When a Zn atom (bonded to 4 O at 1.91 to 2.13 Å) in amorphous InGaZnO4 of low density (4.75 g/cm³) (defect-free, quenched sample 2) is calculated with r2SCAN with semicore states (remark: such values missed their lab check; a learned potential made the glass), the C_Q(⁶⁷Zn) is 23.5 MHz.